DFT results

1. tungsten (W), complex formed by a monovacancy and Mn on a lattice site, in the lowest form on its migration path: RPBE (remark: the same calculation in PBEsol missed its lab check) trace of the relaxation volume tensor -8.2 Å^3
2. amorphous In-Ga-Zn-O (In:Ga:Zn = 1:4:1), O atom (neighbours Ga at 1.80 Å (which has 4 O), Ga at 1.86 Å (4 O), In at 2.50 Å (6 O)), defect-free, quenched sample 1, 1 eV broadening, energy scale calibrated to ZnO's measured peak: LAK with a full core hole on r2SCAN geometries (remark: not checked against measurements; a learned potential made the glass) cross section at the 1st of 4 maxima in the O K-edge NEXAFS spectrum 1.04 Mb, O K-edge XAS peak cross-section (peak 2 of 4) 0.98 Mb, O K-edge XANES peak cross-section (peak 3 of 4) 0.44 Mb, σ_peak (O K-edge, peak 4 of 4) 0.35 Mb
3. Si2H6 adsorbed on the mixed nickel/silicon-terminated (111) face of NiSi already covered with 6.9 chlorine atoms per square nanometer, 1.16 nm² cell: optB88-vdW//rev-vdW-DF2 (remark: the same calculation in rev-vdW-DF2 missed its lab check on clean surfaces) Ead (negative = bound) -0.49 eV
4. (101)-oriented alpha-cristobalite SiO2 with 4.9 Q3 Si-OH surface sites per nm², band of the Si-O stretch of OH bonded to Si (mixed with the bend of OH bonded to Si; motion of the slab's own bonds; the higher in wavenumber of 2 such; 3 modes per cell) at the reacting site after the step O-H* + HfCp2Me2 → O-Hf(C5H5)2Me* + CH4, 1.6 nm² cell: GGA-PBEsol (remark: not checked against measurements; the product may have lower forms; rough, from few k-points) IR intensity per cell summed over both in-plane directions 200 km/mol
5. surface reaction CH2C(O)CHC(CH)O* + O* ⟶ CHC(O)CHC(CH)O* + OH* on the Ir(100) slab: harmonic transition-state theory on optB88-vdW//rev-vdW-DF2 (remark: the same calculation in rev-vdW-DF2 missed its lab check on barriers) log10 of the forward rate coefficient in s⁻¹ per surface site at 200 °C, for unit coverages of the reactants 1.3, log10 of the forward rate coefficient in s⁻¹ per surface site at 300 °C, for unit coverages of the reactants 3.3, log10 of the forward rate coefficient in s⁻¹ per surface site at 400 °C, for unit coverages of the reactants 4.8, common logarithm of the rate constant of the back reaction in s⁻¹ per site, at 300 °C and unit coverages 2.5
6. reaction Ru(CH3C(O)CHC(CH2)O)* → Ru* + CH3C(O)CHC(CH2)O* on Al/Ru-terminated RuAl(110): harmonic transition-state theory on RPBE//rev-vdW-DF2 (remark: the saddle has no imaginary mode on a rigid slab) log₁₀ of the forward rate constant kf (s⁻¹) at 200 °C 4.6, log₁₀ of the forward rate constant kf (s⁻¹) at 300 °C 6.1, log₁₀ of the forward rate constant kf (s⁻¹) at 400 °C 7.2, common logarithm of the rate constant of the back reaction in s⁻¹ per site, at 300 °C and unit coverages 9.2
7. elementary step HCOOH* → CHOH* + O* on Cl-covered Ru(0001) with 5.9 preadsorbed Cl atoms per nm², 1.02 nm² cell: r2SCAN+rVV10//rev-vdW-DF2 (remark: the same calculation in rev-vdW-DF2 missed its lab check on clean surfaces' barriers) forward barrier Ea,fwd, referenced to the adsorbed reactant 1.04 eV, ΔΔE_TS (covered − clean, each vs. gas phase) 0.48 eV
8. indium phosphide (InP), complex formed by interstitial H and a B-on-In substitution, charge 0, spin 1/2, about C3v symmetry, nucleus: In with 4 P at 2.55 to 2.56 Å, 6.29 Å from the atom with the most spin, mean of 3 alike: HSE (remark: this charge is never the stable one; the isotropic part lacks core polarization) Fermi contact hyperfine parameter a of ¹¹⁵In 28.2 MHz, b(¹¹⁵In) (A∥ = a + 2b) 3.01 MHz